Computed values

zircon-type hafnium(IV) silicate, Ti_Hf-V_Hf pair, charge -2
functional: DFT (r2SCAN)
remark: such values missed their lab check
Si 2p initial-state CLS (binding-energy scale, perfect-crystal reference) of one atom at a distance of 4.0 Å from the defect centre: -0.43 eV